First-principles data

Co$_5$Si(110) (#123), 9.1-Å-thick slab by HSE06 (remark: doubtful: it includes the strain energy of another functional's geometry) => surface energy γ 1.46 J/m²
CGaTi$_2$(11$\bar{2}$0) (#160), 6.1-Å-thick slab by optB88-vdW => near-Fermi-level density of states (DOS, window half-width ≈ 0.2 eV) 0.895 states/eV per atom